TaIr5 (Cmmm, #65), biaxial ε∥ = +0.75%, (001) plane by SevenNet-0 (machine-learned potential) (remark: without LO-TO splitting) -> maximum zone-center phonon frequency (no LO-TO splitting) 150 cm^-1
Nb2VCuAu (I4mm, #107) by PET-OMAD-S (machine-learned potential) -> maximum phonon frequency at Γ (simulation cell) 278.8 cm^-1, excess enthalpy over a mechanical mixture of I4/mmm Nb2VAu2 and I4/mmm Nb2VCu2 -22.51 meV atom⁻¹
CoPt4Ni (P4/mmm, #123), +0.75% axial strain in the [100] direction by r²SCAN -> net magnetization 0.73 Bohr magnetons per atom
KLaBaF6 (P3, #143) by PBEsol+D3(BJ) (remark: doubtful) -> reciprocal of the direction-averaged inverse hole effective mass 2.117 m_e
CsTl2I3 (P-3m1) by DFT-LDA -> atomic volume 41.9 Å3/atom
Rb2KTcO4 (I-4, #82) by DFT-LDA -> atomic volume 18.5 Å3/atom
Mn2CoGe (F-43m, #216), -1.5% axial strain in the [001] direction by PBEsol+SOC (remark: doubtful) -> calculated energy gap 0.00 eV
CaHgBr2 (R-3m) by r²SCAN -> atomic volume 42.0 Å3/atom